| compound | space group | functional | bulk modulus [GPa] |
|---|---|---|---|
| InAlS₂ | No. 12 | r2SCAN+rVV10 | 25 |
| BaSi(AsO₄)₂ | No. 12 | r²SCAN | 76 |
| Sn₃GeTe₄ | No. 123 | r2SCAN+rVV10 | 48 |
| Ti₄MoMn₅ | No. 123 | r²SCAN | 151 |
| Mg3P2 | P-3m1 | r²SCAN | 66 |
| YCo₂B₂C | No. 139 | r²SCAN | 191 |
| Ca₂BiAlO₆ | No. 14 | r²SCAN | 160 |
| Sc4MgZnAl2 | R-3m | r²SCAN | 74 |